Formula, Space group, System, Functional, Remark, Result
GaZn2Ti3, P4/mmm, "(110)-oriented surface, 5.9 Å film", HSE06, doubtful: it includes the strain energy of another functional's geometry, surface energy 1.80 J/m2
Mo2Ta5, C2/m, -, r2SCAN+SOC, -, density of states within about 0.2 eV of the Fermi level 0.856 states/eV per atom
hexagonal GaTe, -, "Fe at the Ga position, 1 in 16", HSE06+D3(BJ), -, density of states within about 0.4 eV of the Fermi level 0.054 states/eV per atom; spin polarisation near the Fermi level -70.01 %; net spin moment of the cell 4.955 μB; largest spin moment on one atom 3.609 μB
brucite-type H2CoO2, -, "2D sheet, 4 layers", r2SCAN+rVV10, -, height between the outermost atoms 17.65 Å; mean spacing of the layers 4.538 Å
ScCu6O8, Fm-3m, "neutral Cu vacancy, 30-atom cell, from the pure elements", PBEsol, -, formation energy 1.87 eV
Hg3ZnSe4, I-42m, -, r2SCAN, -, lattice constant a 6.050 Å; lattice constant c 12.08 Å
ZnHg3Se2Te2, Pm, "I at the Te position (next to 4 Hg), 1 in 8", r2SCAN, -, substitution energy -0.10 eV
PdRhFe2, P4/mmm, "neutral vacancy on the Pd sublattice, 32-atom cell, from the pure elements", SevenNet-l3i5 (machine-learned potential), -, formation energy 1.46 eV
Cu2Ca3O4Br2, I4/mmm, "2D sheet, 2 layers", LDA, -, density of states within about 0.2 eV of the Fermi level 0.148 states/eV per atom
ZnLi5Cu8, C2/m, -, r2SCAN, -, density of states within about 0.4 eV of the Fermi level 0.277 states/eV per atom; energy of mixing from Cu4Zn3 and Cu4Li3 in the Immm structure -19.88 meV/atom
Ba2NiP, R3m, "Sr substituting for Ba (site 2 of 2), 1 in 14", N12, -, density of states within about 0.4 eV of the Fermi level 0.645 states/eV per atom
Cu2Ni5Co3, P3m1, -, OFR2, -, density of states within about 0.4 eV of the Fermi level 1.051 states/eV per atom; spin polarisation near the Fermi level -68.59 %; largest spin moment on one atom 1.811 μB